crystal	space group	case	method	remark	result
fluorinated monoclinic HfO2(001), with 7.6 bridging F per nm²	-	recoil ejection of Hf from the surface, kick 25° from the outward normal at a random open azimuth to the Hf atom, which has 4 Hf-O and 2 Hf-F bonds to the surface and lies 1.13 Å below the highest atom, 1.06 nm² cell at 0 K, one trajectory after a recoil of 30.67 eV, the departing fragment being the kicked atoms with any ligands that hung on them, less any that have broken away	r2SCAN molecular dynamics	may be off, as the trajectory didn't conserve energy well	vertical rise of the escaping fragment at 10.81 fs 0.56 Å; vertical rise of the escaping fragment at 20.74 fs 1.04 Å; vertical rise of the escaping fragment at 31.24 fs 1.53 Å; vertical rise of the escaping fragment at 42.74 fs 2.01 Å; vertical rise of the escaping fragment at 57.71 fs 2.56 Å; vertical rise of the escaping fragment at 72.68 fs 3.02 Å
the reaction AlH3Cl* → AlH2Cl* + H* on Al/Cu-terminated η2-CuAl(001) (axes b < c < a)	-	-	optB88-vdW//rev-vdW-DF2	the same calculation in rev-vdW-DF2 missed its lab check	E_a from the adsorbed reactant 0.44 eV
amorphous Si3N4 with 4.3 NH2 and 4.3 NH per nm²	-	band of the symmetric N-H stretch of NH2 bonded to Si (2 modes per cell) at the reacting site before the step N-H* + Hf(NMe2)4 → N-Hf(NMe2)3* + HNMe2, 1.2 nm² cell	DFT (PBEsol)	not checked against measurements; one small patch, and a learned potential made the glass; rough, from few k-points	IR band intensity per simulation cell (sum over both field directions parallel to the surface) 8.5 km/mol
2H-MoSe₂:I (P63/mmc, 6.25% Se-site substitution, [I] = 2.0×10²¹ cm⁻³)	-	periodically doped bulk layered solid, neutral dopants, cell held at the pristine r2SCAN+rVV10 size and shape, no spin-orbit interaction	TASK on r2SCAN+rVV10 geometries	not checked against measurements	projection of the CBM state onto I 5.0 %; CB edge exchange splitting (minority spin minus majority spin) 0.127 eV
zinc-blende SiGe	F-43m	vanadium (V, which isn't a vacancy) on Si's site, an ordered alloy, charge -1, spin 1, about Td symmetry, nucleus: Ge with 4 Si at 2.39 to 2.40 Å, 6.06 Å from the atom with the most spin, mean of 12 alike	PBEsol on HSE06 geometries	the isotropic part lacks core polarization	isotropic component of the germanium-73 hyperfine tensor 0.72 MHz; b(⁷³Ge) (hyperfine tensor with A∥ = a + 2b) 0.09 MHz
amorphous Ga-Zn oxide (Ga:Zn = 1:1)	-	Ga atom (bonded to 4 O at 1.85 to 1.87 Å), defect-free, quenched sample 5	r2SCAN with semicore states	such values missed their lab check; a learned potential made the glass	⁷¹Ga quadrupolar coupling constant C_Q 7.9 MHz
AlN	-	B–vacancy defect pair (BAl–VN), M_tot = 1 μ_B at q = 0, M_tot = 0 μ_B at q = -1	r2SCAN meta-GGA	a lower electronic state was found; such energies were too low in their lab check	vertical excitation energy from the defect level to the CBM, initial charge state -1 2.48 eV; vertical PL energy, valence band hole captured by the defect at q = -1 2.42 eV
a Si vacancy near the interface of Si3N4 on Si(001)	-	9.3 Å into the Si from interface 1, at a site bonded to 4 Si	HSE06 hybrid DFT	one site in one model	total spin magnetisation in charge state 0 0.00 Bohr magnetons; nearest Si–Si spacing across the vacancy for q = 0 2.89 Å
nitrided SiO₂/4H-SiC(112̄0)	-	O atom (bonded to 2 Si at 1.64 Å with an angle of 123°; 5.8 Å from the defect's centre; 3.8 Å into the amorphous SiO2 from the other interface) at interstitial H (charge +1; 3.1 Å into the amorphous SiO2 from the interface) in a stack	PBEsol ΔSCF on HSE06 geometries	atoms' shifts narrowly missed their lab check; one small model of the interface	core-level shift (CLS) of O 1s from its mean binding energy inside the pristine (defect-free) amorphous SiO₂ 0.56 eV; initial-state component of the O 1s binding-energy shift, referenced to the average peak position inside the pristine a-SiO₂ 0.59 eV; screening contribution to the O 1s binding-energy shift with respect to the average inside the a-SiO₂ without the defect -0.03 eV
pristine CoSi₂(111) terminated by a complete Si–Co–Si triple layer	-	surface Co atom (bonded to 7 Si, and to Ta of the adsorbate; 0.4 Å below the adsorbate-free surface's top heavy atom) beside intact adsorbed TaF5, adsorption density 0.91 nm⁻²	RPBE ΔSCF on r2SCAN+rVV10 geometries	its lab check passed, but had no case like this; partly dissociated, with a bond stretched by over 18%; its calibration, in a metal, may not carry over	Co 2p3/2 BE (vs. E_F, one-point calibration to experiment) 778.95 eV
an N vacancy with added 2 F near the interface of SiO2 on the polar faces of Al0.25Ga0.75N	-	1.3 Å into the Al0.25Ga0.75N from interface 1, the metal face, (0001), of Al0.25Ga0.75N against SiO2	HSE06 hybrid DFT	one site in one model; its depth differs with its charge	total spin magnetisation in charge state -3 0.00 Bohr magnetons
theta-Al₂O₃	-	Hf–vacancy defect pair (HfAl–VO), lowest-energy structure taken separately for each charge	HSE06 hybrid DFT	not checked against measurements	V_rel (q = +1, E_F = VBM) 7.4 Å³; relaxation volume in charge state +1 with the Fermi level at the conduction band minimum 14.7 Å³; change in formation energy per unit tensile biaxial strain in the (001) plane for charge state +1 with the Fermi level at the valence band maximum -138 meV/%; ∂E_form/∂ε for [100] uniaxial loading with free lateral relaxation, tensile strain positive, charge +1, Fermi energy at the VBM -36 meV/%
beta-Ga2O3	C2/m	As on Ga's site, on the Ga site with 6 O neighbours at a mean 2.00 Å, net spin 1 μB at charge +1 and 0 μB at charge 0, in a metastable form at charge +1	DD-r2SCAN	one charge is never the lowest (negative U); such values missed their lab check	spectral width of the emission at T = 0 K (e⁻ capture, initial q = +1) 0.55 eV
c-BN	-	Cr incorporated on the B sublattice (CrB), charge +1, spin 1, about Td symmetry, nucleus: B with 4 N at 1.55 to 1.57 Å, 4.44 Å from the atom with the most spin, mean of 12 alike	HSE06 hybrid DFT	-	¹¹B nuclear quadrupole coupling eQV_zz/h -0.17 MHz; atomic spin population (Voronoi partitioning) 0.000 electrons
hydroxylated (101) face of α-cristobalite SiO₂ with 4.9 OH nm⁻² present as single silanols	-	band of the antisymmetric Si-O stretch of O bonded to two Si (one mode per cell) at the reacting site before the step O-SiMe3* + AlCl3 → O-AlCl2* + SiMe3Cl (earlier: SiMe3(NMe2) binds at O-H and loses NMe2 as HNMe2), 1.6 nm² surface cell	r2SCAN+rVV10	-	average bond length for the stretching mode 1.626 Å; longitudinal Cartesian force constant between the bonded atoms 25.6 eV/Å²
amorphous InGaZnO4 with 6.9 OH per nm²	-	band of the bend of OH bonded to two Zn (mixed with the bend of OH bonded to Ga; the higher in wavenumber of 2 such; one mode per cell) at the reacting site after the step O-H* + O-ZnEt* → (O)2Zn* + C2H6 (earlier: ZnEt2 binds at O-H and loses Et as C2H6), 1.2 nm² cell	DFT (PBEsol)	such values missed their lab check in r2SCAN+rVV10; one small patch, and a learned potential made the glass; the product may have lower forms	ν̃_harm 947 cm^-1
borosilicate glass with four B to 15 Si (modelled as Si30B8O72)	-	reaction Si-O + H2 → Si-H + H-O of one molecule with one Si-O bond, at one 1.62 Å bond picked as typical, with the attacked Si bonded to 4 O, and the leaving O to 2 Si at an angle of 136° to the bond	r2SCAN+rVV10	the glass is a bond-switching model	zero-point contribution to the precursor-state energy (referenced to the gas-phase molecule and pristine glass) 0.09 eV; ΔZPE‡ relative to the separated gas molecule and glass host 0.13 eV; zero-point contribution to the energy of reaction (referenced to the isolated molecule and pristine glass) 0.25 eV
surface formed by adsorbing HBr on bare rutile SnO₂(110) at an areal density of 0.8 nm⁻²	-	1.29 nm² supercell	r2SCAN+rVV10	sensitive to the slab's thickness	number of back bonds broken in the simulation cell 0
Cu	Fm3̄m, No. 225	Rh_Cu-N_i pair, supercell of 108 sites, pair distance 1.93 Å, 4 shared host neighbours, N with 5 neighbouring Cu	PBEsol on rescaled r2SCAN geometries	not checked against measurements	binding energy of the complex (positive if association is favoured) 0.160 eV
Cu(Me-amd) + NH₂ → Cu(CH₃NC(CH₂)NCH₃) + NH₃ in the gas phase	-	Me-amd: N,N'-dimethylacetamidinate	ωB97X-D3(BJ)	-	net atomic charge of Cu in the first product by Hirshfeld partitioning 0.38 e; N–H internuclear separation for the new bond in the second-listed product 1.01 Å; Mayer bond order of the new N-H bond in the second product 1.00; Hirshfeld charge of the nitrogen atom in the second product -0.33 e
Rh	Fm3̄m, No. 225	pair of nitrogen interstitials, 108-site cell, pair separation 2.88 Å, 2 common host neighbours, 6 Rh neighbours for each N	r2SCAN meta-GGA	-	relaxation volume change ΔV_rel on pairing -0.1 Å³; max. displacement of a matrix atom 0.14 Å; Bader charge on N -0.88 e; shortest N-Rh interatomic distance 1.97 Å
GaP	-	Hg incorporated on the Ga sublattice (HgGa), charge 0, spin 1/2, about Cs symmetry, nucleus: P with 3 Ga at 2.32 to 2.35 Å and 1 Hg at 2.48 Å, 4.05 Å from the atom with the most spin, mean of 2 alike	PBEsol on HSE06 geometries	probably depends on the cell's size; sensitive to the k-mesh; the isotropic part lacks core polarization; in a test radical the isotropic part was over 25% off the all-electron value	³¹P Fermi contact hyperfine constant 9.70 MHz; ³¹P dipolar HFC A_dip (A∥ = A_iso + 2A_dip) 16.0 MHz
SOCl₂ on 1 ML H-capped Si(111) (one H atop each top Si)	-	coverage 0.87 per nm², reacted: split into SOCl (on Si) and Cl (on Si), 1 S-Cl bond opened	rev-vdW-DF2//r2SCAN+rVV10	not checked against measurements; other products may be lower	E_ads for reactive adsorption from the gas phase (negative if exothermic) -0.74 eV
perovskite superlattice with SrTiO₃ and CaTiO₃ layered parallel to the (001) plane	-	3 and 1 cation planes in turn, stress-free, space group Pmc21	DFT (PBEsol)	not checked against measurements	ω_min of the optical phonons at Γ (80-atom cell, nonanalytic term excluded) 47 cm^-1; frequency of the highest zone-center optical mode (80 atoms per cell, no LO/TO splitting) 818 cm^-1